{"compound": "gas-phase dissociative ionization e⁻ + Mn(MeCp)(CO)3 → Mn(CO)3⁺ + MeCp + 2 e⁻", "method": "r2SCAN-D4//ωB97X-D3(BJ)", "remark": "the double hybrid and the other functionals disagree", "thermochemical threshold energy at 0 K [eV]": 12.10}
{"compound": "atomic O adsorbed on hydroxylated wurtzite ZnO(0001), with 5.6 bridging OH per nm²", "system": "coverage 0.92 per nm²", "method": "HSE06-D3//r2SCAN+rVV10", "remark": "not checked against measurements; the slab has an unscreened polarization field; a bond of the surface opens", "adsorption energy (negative if bound) [eV]": -2.27, "adsorption energy (against half a free O2 molecule) [eV]": 0.44}
{"compound": "interstitial O in a stack of monoclinic HfO2(010) between W(110) electrodes with 5.6 more O per nm²", "system": "in HfO2 (monoclinic), d = 9.7 Å from the outer electrode plane at interface 1, 9.4x10^13 cm^-2", "method": "HSE06", "remark": "one site in one model; includes a wider rearrangement of the stack; a lone defect's would differ; only one void was searched; not checked against measurements", "formation energy at the electrode's Fermi level (against O2 molecules) [eV]": -1.05}
{"compound": "ruthenium metal", "space_group": "Fm-3m, no. 225", "system": "mode I cleavage on (100), cut across the 1.89 Å interlayer gap", "method": "PBEsol on rescaled r2SCAN geometries", "remark": "not checked against measurements; may be of another magnetic state", "relaxed work of separation (both faces together, in the 1×1 cell) [J/m²]": 6.90, "rigid work of separation (both faces together, unrelaxed) [J/m²]": 7.17, "peak traction (in rigid separation, estimated at r2SCAN's peak opening) [GPa]": 46.1}